DFT results

PtNiAl$_{2}$ (space group I4/mmm), neutral platinum on the nickel site (Pt$_\text{Ni}$), 32-atom supercell by r2SCAN meta-GGA → DOS near E$_{F}$ (about ±0.4 eV) 0.378 states/eV per atom
Ru$_{2}$CoNi (space group Pmmm), iron dopant on a ruthenium site (Fe$_\text{Ru}$), 6.25% Fe substitution by r2SCAN meta-GGA → DOS near E$_{F}$ (about ±0.4 eV) 1.140 states/eV per atom, spin polarization near the Fermi level -4.96 %, net spin magnetic moment per cell 21.41 μB, largest local spin magnetic moment μ$_{spin}$ 3.129 μB
Ag3O4 (space group P21/c) by RPBE (remark: doubtful) → DOS near E$_{F}$ (about ±0.4 eV) 0.415 states/eV per atom
Hf$_{2}$NbMo$_{3}$N$_{6}$ (space group P-62m) by optB88-vdW → DOS near E$_{F}$ (about ±0.4 eV) 0.292 states/eV per atom
Bi$_{13}$O$_{20}$ (space group I23), neutral oxygen-site vacancy (V$_\text{O}$) (3-fold site), 33-atom supercell by DFT (PBE) (remark: doubtful: the average over energy may be far from the value at the Fermi level itself, and can even change the other way) → DOS near E$_{F}$ (about ±0.4 eV) 0.092 states/eV per atom
HfMoCN (space group P3m1) by r2SCAN meta-GGA → DOS near E$_{F}$ (about ±0.4 eV) 0.360 states/eV per atom
IrPt$_{2}$NiAl$_{4}$ (space group Pmm2), cadmium dopant on an aluminum site (Cd$_\text{Al}$) (next to 6 Al, 2 Ir and 6 Pt), 25% Cd substitution by r2SCAN meta-GGA → DOS near E$_{F}$ (about ±0.4 eV) 0.324 states/eV per atom
ordered Zr$_{0.5}$Ti$_{0.5}$Si (space group Pmn2$_{1}$), neutral titanium on the zirconium site (Ti$_\text{Zr}$), 32-atom supercell by DFT (PBE) → DOS near E$_{F}$ (about ±0.4 eV) 0.398 states/eV per atom
PdSeS (space group Pca2$_{1}$), neutral palladium-site vacancy (V$_\text{Pd}$), 24-atom supercell by DFT (PBE) → DOS near E$_{F}$ (about ±0.4 eV) 0.284 states/eV per atom
Si$_{2}$CGe (space group P3m1), antimony dopant on a germanium site (Sb$_\text{Ge}$), 1/9 substitution by r²SCAN+SOC → DOS near E$_{F}$ (about ±0.4 eV) 0.192 states/eV per atom
Ce2YO3 (space group P-3m1) by DFT (PBEsol) (remark: doubtful) → DOS near E$_{F}$ (about ±0.4 eV) 1.283 states/eV per atom
Hf2TiNb3N6 (space group P3m1), O substituting for N (site 6 of 6), 16.7% O by DFT-LDA → DOS near E$_{F}$ (about ±0.4 eV) 0.360 states/eV per atom
VTaC$_{2}$ (space group P4/mmm), zirconium dopant on a tantalum site (Zr$_\text{Ta}$), 1/8 substitution by DFT (PBE) (remark: doubtful: the cell may not be fully relaxed) → DOS near E$_{F}$ (about ±0.4 eV) 0.511 states/eV per atom
La$_{4}$Mn$_{3}$FeSi$_{4}$ (space group I-42m) by DFT (PBE) → DOS near E$_{F}$ (about ±0.4 eV) 0.941 states/eV per atom, spin polarization near the Fermi level -41.56 %, largest local spin magnetic moment μ$_{spin}$ 1.838 μB
C15 ZrMo$_{2}$ (space group Fd-3m), neutral zirconium-site vacancy (V$_\text{Zr}$), 24-atom supercell by DFT (PBE) → DOS near E$_{F}$ (about ±0.4 eV) 0.862 states/eV per atom
V$_{2}$CN (space group P4/mmm) by DFT (PBE) → DOS near E$_{F}$ (about ±0.4 eV) 0.691 states/eV per atom
MoSTe (space group Pm) by PBE+D3(BJ) → DOS near E$_{F}$ (about ±0.4 eV) 0.379 states/eV per atom
Ag5CuSn2 (space group Pmm2), neutral Ag vacancy (site 1 of 3), 32-atom cell by r2SCAN meta-GGA → DOS near E$_{F}$ (about ±0.4 eV) 0.268 states/eV per atom
Hf2ZrCN2 (space group Pm) by r2SCAN meta-GGA → DOS near E$_{F}$ (about ±0.4 eV) 0.257 states/eV per atom
hexagonal TaCsTe3 (space group No. 194), Rb(Cs), 1 in 6 by DFT (PBEsol) (remark: doubtful: the cells may differ in a second way, such as a distortion that only some of them made, so their differences needn't come from the stated change) → DOS near E$_{F}$ (about ±0.4 eV) 0.395 states/eV per atom
Pt$_{3}$PdGeSi$_{3}$ (space group Pm) by DFT (PBEsol) → DOS near E$_{F}$ (about ±0.4 eV) 0.268 states/eV per atom
YIn$_{3}$N$_{4}$ (space group Pm-3m) by SCAN (remark: doubtful: the average over energy may be far from the value at the Fermi level itself, and can even change the other way) → DOS near E$_{F}$ (about ±0.4 eV) 0.178 states/eV per atom
ordered Mo$_{0.5}$W$_{0.5}$N (space group P-6m2), tin dopant on a molybdenum site (Sn$_\text{Mo}$) (site 1 of 2), 16.7% Sn substitution by r²SCAN+rVV10 → DOS near E$_{F}$ (about ±0.4 eV) 0.467 states/eV per atom
iridium(IV) oxide (space group P4$_{2}$/mnm), silicon dopant on an iridium site (Si$_\text{Ir}$), 1/8 substitution by TPSS → DOS near E$_{F}$ (about ±0.4 eV) 0.425 states/eV per atom